PBEsol ΔSCF on r2SCAN+rVV10 geometries run on hydroxylated wurtzite ZnO(0001) (5.6 bridging OH/nm²), surface Zn atom (bonded to 3 O, and to O of the adsorbate; 1.3 Å below the adsorbate-free surface's top heavy atom) beside intact adsorbed hexafluoroacetylacetone (enol), adsorbed at a surface density of 0.92 × 10¹⁴ per cm² (remark: its lab check passed, but had no case like this; the slab has an unscreened polarization field; the slab's own field lowers the top's lines by roughly 0.2 eV against the substrate's; its calibration, in a metal, may not carry over; a bond of the surface opens) finished: Zn 2p3/2 BE (vs. E_vac of the adsorbate-free surface, one-point calibration to experiment) = 1024.04 eV
RPBE ΔSCF on r2SCAN+rVV10 geometries run on pristine copper (110) substrate, Zn atom (in C2H5Zn; bonded to C, and to 5 Cu of the surface) of the adsorbed product of the step ZnEt2 → ZnEt* + Et*, adsorbed at a surface density of 0.93 × 10¹⁴ per cm² (remark: its lab check passed, but had no case like this; its calibration, in a metal, may not carry over; the product may have lower forms) finished: binding energy of the Zn 2p3/2 photoemission line (zero at the Fermi level, calibrated using one measured line) = 1021.08 eV
PBEsol ΔSCF on r2SCAN+rVV10 geometries run on TiN(100) (clean surface), Zn atom (in C2H5Zn; bonded to C, and to 2 Ti of the surface) of the adsorbed product of the step ZnEt2 → ZnEt* + Et*, adsorbed at a surface density of 0.86 × 10¹⁴ per cm² (remark: its lab check passed, but had no case like this; its calibration, in a metal, may not carry over; the product may have lower forms) finished: binding energy of the Zn 2p3/2 photoemission line (zero at the Fermi level, calibrated using one measured line) = 1021.34 eV
HSE06 ΔSCF on r2SCAN+rVV10 geometries run on OH/H-terminated Si0.5Ge0.5(100) (OH on Si and H on Ge of each dimer, alternating sides along the row), Zn atom (in C2H5Zn; bonded to C, and to O of the surface) of the adsorbed product of the step O-H* + ZnEt2 → O-ZnEt* + C2H6, adsorbed at a surface density of 0.82 × 10¹⁴ per cm² (remark: its lab check passed, but had no case like this; one random arrangement of the alloy; its calibration, in a metal, may not carry over; the product may have lower forms) finished: Zn 2p3/2 BE (vs. E_vac of the adsorbate-free surface, one-point calibration to experiment) = 1027.59 eV